Crystal & System & Method & Remark & As 3d core-level shift in the initial-state approximation, with respect to the same atom in the absence of the defect [eV] & Final-state relaxation contribution to the As 3d BE shift vs. the same atom with no defect [eV] \\
\hline
HfO$_2$/InAs(001) stack (In-terminated substrate) & As atom (bonded to 1 Si at 2.42 Å and 3 In at 2.67 to 2.74 Å; bonded to the added Si; 1.9 Å into the InAs from the interface) at an In dangling bond (backed by two As and one O) with Si in place of the In (charge +1; spin moment 1 μB; 0.1 Å into the InAs from the interface) in a stack & PBEsol ΔSCF on HSE06 geometries & atoms' shifts narrowly missed their lab check; one small model of the interface & 0.18 & -0.02 \\